- cubic BaCaY$_{4}$O$_{8}$ (space group No. 216): HSE θ$_{D}$^el 392.5 K
- monoclinic TiWNi$_{2}$Si$_{2}$ (space group No. 11): GGA-PBEsol θ$_{D}$^el 489.7 K
- orthorhombic Rb$_{2}$TeSe$_{2}$ (space group No. 36): SG4 θ$_{D}$^el 163.1 K
- rhombohedral Sr$_{7}$CaRu$_{4}$Ga$_{4}$ (space group No. 160): PET-OMAD-S (machine-learned potential) θ$_{D}$^el 217.0 K
- rhombohedral CsRb$_{2}$Ag$_{3}$Sb$_{2}$ (space group No. 166): GGA-PBEsol θ$_{D}$^el 139.4 K
- tetragonal Ti$_{2}$V$_{2}$N (space group No. 123): GGA-PBEsol θ$_{D}$^el 554.5 K
- tetragonal Zn$_{5}$S$_{2}$Te$_{3}$ (space group No. 119): GGA-PBEsol θ$_{D}$^el 258.5 K
- orthorhombic MgYPd (space group No. 62): GGA-PBEsol θ$_{D}$^el 255.8 K